Computed values

Formula	Space group	Functional	Result
PuHCl5	C2/c	r2SCAN+rVV10	formation energy from the elements -1.64 eV/atom
Sr2MnCrO6	P4/mmm	r2SCAN+U	absorption cross section per unit volume of a small sphere in water from 400 to 700 nm 9.9 μm²/μm³; absorption cross section per unit volume of a small sphere in water from 700 to 1350 nm 4.8 μm²/μm³
TaNiP2	Pnma	r2SCAN	CIELAB lightness L* 75; color coordinate a* 1; b* value 3; C* (CIELAB color) 3
AlTaZrC	P-3m1	r2SCAN	Drude plasma frequency 3.34 eV; rms Fermi velocity ⟨v_F²⟩^(1/2) 4.56 ×10⁵ m/s; ρλ 21.6 ×10⁻¹⁶ Ω m²; minimum plasma frequency 2.34 eV; ħω_p (max) 3.74 eV; ρ_0λ along the best axis 17.4 ×10⁻¹⁶ Ω m²